DFT results

r2SCAN+U predicts that VKCs2OF5 in I4mm has an effective hole mass parallel to the ab plane of 35 m_e.

HSE predicts that Pa2Rb2Te5 in Cmce has a calculated Eg (direct) of 0.52 eV.

r2SCAN+rVV10 gives Np2MgRb2Se6 in C2/m a CBM effective mass of 25.00 m_e.

r2SCAN+rVV10 gives BiP in C2/m a Bi 6s projected DOS at the Fermi level (states/eV per Bi atom) of 0.025, a Bi 6p projected DOS at the Fermi level (states/eV per Bi atom) of 0.33 and a P 3p projected DOS at the Fermi level (states/eV per P atom) of 0.052.